r2SCAN gives cuprite-type Ag2O a magnetic moment of 0.00 μ_B/atom.